Calculations on C15H17N3O3S (space group P-1) with r2SCAN+rVV10 yield a formation energy of -0.17 eV atom⁻¹.
With r²SCAN, we obtain for Cs3PtO4 (space group I4/mmm) a formation energy of -1.21 eV atom⁻¹.
With r2SCAN+U, we obtain for CrTiIrO6 (space group P4_2nm) a formation energy of -2.12 eV atom⁻¹.
Calculations on CsMoF7 (space group Pa-3) with r²SCAN yield a formation energy of -2.86 eV atom⁻¹.
With r²SCAN, we obtain for Ta2Al5Ge5 (space group Cmcm) a formation energy of -0.12 eV atom⁻¹.
With r2SCAN+U, we obtain for EuVSiO5 (space group P-1) a formation energy of -3.11 eV atom⁻¹.
With r2SCAN+U, we obtain for Ag7CoF12 (space group P-1) a formation energy of -1.43 eV atom⁻¹.
With r2SCAN+rVV10, we obtain for La2SnI2 (space group P-3m1) a formation energy of -1.42 eV atom⁻¹.